Crystal & System & Method & Remark & Area-normalised count of contacts from film aluminum to electrode titanium [per nm²] & Closest Al(film)···Ti(electrode) contact [Å] & ⟨d⟩ of Al(film)–Ti(electrode) contacts [Å] & Area-normalised count of contacts from film scandium to electrode titanium [per nm²] & Closest Sc(film)···Ti(electrode) contact [Å] & ⟨d⟩ of Sc(film)–Ti(electrode) contacts [Å] \\
\hline
short-circuited TiN(111)/wz-Al$_{0.67}$Sc$_{0.33}$N(0001)/TiN(111) heterostructure with each electrode terminated by its Ti plane & 8 cation planes thick, ordered alloy with zigzag chains of the rarer cation, rock-salt TiN strained to fit the film, single domain, with 1/3 O added for each outermost cation at its top interface, polarized away from the top interface, at the interface that the polarization points away from & r²SCAN+rVV10 & not checked against measurements; the electrode is strained by up to 5.6%; an interface reacted; the film reconstructed here & 21.7 & 2.77 & 2.83 & 10.9 & 3.08 & 3.10 \\